DFT results

crystal & symmetry & case & observed & theory & remark & result \\
\hline
NaMnVF6 & P4_2nm & (001) in-plane biaxial strain of -0.5% & - & DFT-r2SCAN & - & net magnetization 0.78 μB per atom \\
Mg3Sb & Pm-3m & - & - & DFT-r2SCAN & - & formation energy -0.18 eV per atom \\
Ru11Mo & Pmm2 & +2% [100] uniaxial strain & - & DFT-PBE & - & cell length a 2.785 Å; unit-cell parameter b 12.88 Å; lattice constant c 4.703 Å; ρ 11.88 g/cm^3; average nearest-neighbor distance 2.657 Å; minimum first-shell distance around Ru 2.646 Å \\
zinc tin nitride & P2_1/c & - & - & LAK & - & directionally averaged hole effective mass (harmonic mean) 0.306 m_e \\
MgZn4CdO6 & P3m1 & - & - & PET-OMAD-S+D3(BJ) (machine-learned potential) & - & atomic volume 12.2 A^3/atom \\
MoW2O9 & Cmmm & -1.5% [001] uniaxial strain & - & PBE0 & - & calculated lowest direct band-gap energy E_dir 2.703 eV \\
WReO6 & Pmma & uniaxial [100] strain of +3%, laterally clamped & - & DFT-PBEsol & doubtful & E(ε) − E(0) 15.26 meV atom⁻¹ \\
Hf3Zr2N5 & C2/m & -1.6% uniaxial strain along [001] & - & DFT-PBEsol & - & DOS at the Fermi level 0.301 states/eV per atom \\
CoRu & Pm-3m & - & - & MACE-MPA-0 (machine-learned potential) & doubtful: the cell is unstable against strain in DFT & elastic stiffness constant C11 217.0 GPa; elastic stiffness constant C12 257.9 GPa; elastic stiffness constant C44 180.0 GPa \\
Sr3AlAs3 & Cmce & uniaxial [100] strain of -4.5%, laterally clamped & - & PET-OMAD-S (machine-learned potential) & - & E(ε) − E(0) 16.64 meV atom⁻¹; tension-positive uniaxial stress -4.580 GPa \\
ordered Hf0.5Zr0.25Ti0.25O2 & Pm & (010) in-plane biaxial strain of +3% & - & DFT-PBEsol & - & atomic volume 11.5 A^3/atom \\
gallium mononitride & - & - & static permittivity = 8.9 (wurtzite) & DFT-PBEsol & - & ε(0) 10.5 \\
ordered Ge0.125Si0.875 & P-43m & (001) in-plane biaxial strain of -1.2% & - & PET-MAD-S 1.6 (machine-learned potential) & without LO-TO splitting & ω_max(Γ) 508 1/cm \\
barium metatitanate & P6_3/mmc & - & BaTiO3 (tetragonal, P4mm): band gap = 3.3 eV & DFT-PBEsol & - & calculated bandgap 1.65 eV \\
YbSi & Cmcm & +1% biaxial strain in the (100) plane & - & DFT-r2SCAN & - & DOS near E_F (about ±0.2 eV) 0.319 states/eV per atom; E(ε) − E(0) 1.825 meV atom⁻¹; half-trace of the in-plane stress tensor (compression negative) 1.243 GPa \\
ordered Ge0.5Si2.5N4 & I-4 & biaxially strained by +2% in the (110) plane, cell otherwise fixed & - & DFT-r2SCAN & - & electron band mass 0.64 m_e \\